Calculated properties

bilayer of GaSe-type GaInS2 (S-Ga-In-S from the bottom) on GaSe in AbbA CbbC stacking, stacking written from the bottom layer up, anion sites capitalized, lattice mismatch fully accommodated by strain / HSE06-D3(BJ) on r2SCAN+rVV10 geometries (remark: not checked against measurements; sensitive to the layer spacing, which this method didn't relax) / ΔE w.r.t. AbbA BaaB stacking: -4.19 meV per unit cell
bilayer of GaSe-type GaInTe2 (Te-In-Ga-Te from the bottom) on GaSe-type GaInTe2 (Te-Ga-In-Te from the bottom) in AbbA CbbC stacking, site letters run upward through the stack, cations lowercase and anions uppercase / DFT-LDA (remark: not checked against measurements) / ΔE w.r.t. AbbA BaaB stacking: 0.98 meV per unit cell / vertical distance between the nearest atomic planes of adjacent layers: 3.099 angstrom / ω_shear (rigid layers): 14.3 cm⁻¹ / ω_LBM (rigid layers): 21.2 cm⁻¹
bilayer of GaSe-type GaInS2 (S-Ga-In-S from the bottom) on GaSe-type GaInS2 (S-In-Ga-S from the bottom) with its upper layer shifted 1/6 of the cell's long diagonal from AbbA AccA stacking, sites lettered from the bottom, anions in capitals, AbbA BaaB is at 1/3 / r2SCAN+rVV10 (remark: not checked against measurements) / ΔE w.r.t. AbbA BaaB stacking: 47.85 meV per unit cell / vertical distance between the nearest atomic planes of adjacent layers: 3.525 angstrom
a bilayer of GaSe-type Ga2SeTe (Se-Ga-Ga-Te from the bottom) on GaSe-type Ga2SeTe (Te-Ga-Ga-Se from the bottom) with its upper layer shifted 5/12 of the cell's long diagonal from AbbA AccA stacking, sites lettered from the bottom, anions in capitals, AbbA BaaB is at 1/3 / r2SCAN+rVV10 (remark: not checked against measurements) / ΔE w.r.t. AbbA BaaB stacking: 8.75 meV per unit cell / vertical distance between the nearest atomic planes of adjacent layers: 3.332 angstrom
a bilayer of GaSe-type GaInSe2 (Se-Ga-In-Se from the bottom) in AbbA CbbC stacking, sites lettered from the bottom, anions in capitals / DFT-LDA (remark: not checked against measurements) / ΔE w.r.t. AbbA BaaB stacking: -2.16 meV per unit cell / vertical distance between the nearest atomic planes of adjacent layers: 2.928 angstrom / potential step ΔV (upper minus lower vacuum): -465.6 mV / ω_shear (rigid layers): 15.0 cm⁻¹ / ω_LBM (rigid layers): 23.2 cm⁻¹